PET-OMat-S+D3(BJ) (machine-learned potential) gives ordered Li<sub>0.5</sub>Na<sub>0.5</sub>PbBr<sub>0.5</sub>Cl<sub>2.5</sub> [P1] a bulk modulus K of 21 GPa.

DFT-PBEsol gives substitutional nitrogen on the oxygen site (site 3 of 3) in I1 Na1 O6 Pb2 [P2<sub>1</sub>/c] (sublattice concentration 1/24) a substitutional energy of 4.68 eV.

rev-vdW-DF2 gives Na substituting for Ca in CaCuBN [P4/nmm] (1 in 8) (remark: doubtful: it includes the strain energy of another functional's geometry) a substitutional energy of 2.10 eV.

DFT (r2SCAN) gives a neutral vacancy on the copper sublattice (site 2 of 3) in Au1 Cu5 Pt6 [Immm] (periodic cell with 36 atoms) a D(E) averaged from about 0.4 eV below to about 0.4 eV above E<sub>F</sub> of 0.990 states/eV per atom.

DFT-PBEsol gives a (110) slab of Pd5 Sc4 Y1 [P4/mmm] (4.7 Å thin film) a γ<sub>surf</sub> of 1.23 J m-2.

hybrid DFT (HSE06) gives neutral interstitial strontium in Ga6 Rh4 Sr1 [P-6m2] (pure-element reservoirs, 33-atom supercell) (remark: doubtful: it includes the strain energy of another functional's geometry) a defect formation enthalpy ΔH<sub>f</sub> of 4.82 eV.

MACE-MPA-0+D3(BJ) (machine-learned potential) predicts that Ga1 In5 S3 Se3 [Cm] has a formation enthalpy of -0.56 eV per atom.

SOGGA predicts that substitutional iridium on the tellurium site in alpha-TeO<sub>2</sub> [P4<sub>1</sub>2<sub>1</sub>2] (sublattice concentration 1/8) (remark: doubtful: it includes the strain energy of another functional's geometry) has a substitutional energy of 2.81 eV.

hybrid DFT (HSE06) gives a neutral vacancy on the sulfur sublattice (site 4 of 4) in a sheet of Mo1 S4 Te2 W2 (periodic cell with 27 atoms) (remark: doubtful) an EA of 3.58 eV.

DFT (r2SCAN) gives Ca4 Fe1 O5 [I4/m] a maximum site-projected spin moment of 3.617 μ_B.

OFR2 predicts that Nb2Cr3Mo [R-3m] has a formation enthalpy of 0.05 eV per atom.

r2SCAN+D3(BJ) predicts that Nb1 Se6 Sn2 Te2 Zr1 [Pm] has a D(E) averaged from about 0.4 eV below to about 0.4 eV above E<sub>F</sub> of 0.264 states/eV per atom and a ΔH<sub>mix</sub> relative to ZrNbSn<sub>2</sub>Te<sub>8</sub> (Pm) and ZrNbSn<sub>2</sub>Se<sub>8</sub> (Pm) of 7.939 meV atom⁻¹.